Compound	Symmetry	System	Theory	Remark	Result	measured
2H-S2Ta	P63/mmc	substitutional Rh impurity at the Ta site, 1 in 8	DFT (LDA)	doubtful: it includes the strain energy of another functional's geometry	ΔE_sub 1.60 eV	-
AgCa3Pd2	P4/mmm	-	PET-OMat-S (machine-learned potential)	-	bulk modulus K 46 GPa	-
LaTi2Ga4	I4/mmm	(100) surface, 10.3 Å film	DFT-PBEsol	-	E_surf 1.52 J/m²	-
(010)-oriented Be2SSe4Zn3 surface	Cm	7.6 Å film	DFT-PBEsol	-	calculated direct gap Eg,dir 2.580 eV	-
chalcopyrite ZnSnP2	I-42d	Zr substituting for Zn, 1 in 10	DFT (r2SCAN)	-	lattice parameter a 5.686 Å; length of lattice vector c 11.39 Å; mean distance between the dopant and its 4 nearest neighbours 2.537 Å; per-atom volume change ΔV/V0 1.817 %	-
Fe5Si3	P63/mcm	-	DFT (r2SCAN)	-	density of states within about 0.4 eV of the Fermi energy 0.701 states/eV per atom; spin polarization near EF -60.85 %; maximum atom-resolved spin moment 2.317 μ_B	ordered moment = 1.05 μB (D8_8 (Mn5Si3 type), for Fe, 0 K, 4d site)
(001)-oriented Al4CrHf surface	Pmma	13.1 Å film	hybrid DFT (HSE06)	-	vacuum work function 4.16 eV	-
C11b PdTi2	-	substitutional Pt impurity at the Pd site, 11.1% Pt	TASK	-	density of states within about 0.4 eV of the Fermi energy 0.601 states/eV per atom	-
AgAl2V	P4/mmm	-	DFT (r2SCAN)	-	enthalpy of formation -0.16 eV/atom	-
Pd8SnAs2	P-1	-	hybrid DFT (HSE06)	-	density of states within about 0.4 eV of the Fermi energy 0.287 states/eV per atom	-
Br4CaLi2	C2/m	-	PET-OMat-S (machine-learned potential)	-	bulk modulus K 16 GPa	-
CoCuNiSi	F-43m	neutral Ni-on-Cu antisite defect, 32-atom cell, from the pure elements	PET-OMat-S (machine-learned potential)	-	defect formation enthalpy ΔHf -0.12 eV	-
CuNiPd6	P4/mmm	neutral Ni-on-Pd antisite defect (next to 2 Cu, 2 Ni and 8 Pd), 32-atom cell, from the pure elements	MACE-MPA-0 (machine-learned potential)	-	defect formation enthalpy ΔHf 0.19 eV	-
RuPt	P-6m2	(11-20) surface, 8.2 Å film	DFT-PBEsol	-	vacuum work function 5.08 eV	-
AlPdTiZn	F-43m	neutral vacancy on the Al sublattice, 32-atom cell, from the pure elements	r²SCAN+SOC	-	defect formation enthalpy ΔHf 1.45 eV	-
ordered In0.5Ga0.5Se	Pmma	-	r²SCAN+D3(BJ)	-	lattice parameter a 16.69 Å; lattice parameter b 3.886 Å; length of lattice vector c 6.766 Å	-
InRh3	I4/mmm	substitutional Ni impurity at the Rh site (site 2 of 2), 16.7% Ni	DFT-PBEsol	-	density of states within about 0.4 eV of the Fermi energy 1.108 states/eV per atom; spin polarization near EF 0.42 %; M_tot per cell 0.609 μ_B; maximum atom-resolved spin moment 0.190 μ_B	-
Br5Cs2Tl3	C2/m	neutral F interstitial, 30-atom cell, from the pure elements	r²SCAN+D3(BJ)-ATM	-	defect formation enthalpy ΔHf -1.54 eV	-
CdFO2Sb	P21/m	two-dimensional structure, 1 layer	SevenNet-0+D3(BJ) (machine-learned potential)	-	enthalpy of formation -1.43 eV/atom	-
Mg3YRhNi7	Cm	Cd substituting for Mg (next to 1 Mg, 9 Ni, 3 Rh and 3 Y), 1 in 9	SevenNet-l3i5 (machine-learned potential)	-	ΔE_sub 0.45 eV	-
CNb6P2	C2/m	-	r²SCAN+SOC	doubtful: it includes the strain energy of another functional's geometry	enthalpy of formation -0.82 eV/atom	-
PdTe4	Pmna	substitutional Se impurity at the Te site (4-fold site), 1 in 32	HSE06+D3(BJ)	-	density of states within about 0.4 eV of the Fermi energy 0.380 states/eV per atom	-
ordered Ge0.125Si0.875	C2/m	-	DFT (r2SCAN)	-	lattice parameter a 6.698 Å; lattice parameter b 3.867 Å; length of lattice vector c 25.37 Å	-
Co3Cu5	Fmmm	-	DFT-PBEsol	-	magnetic moment per atom 0.59 μ_B/atom	-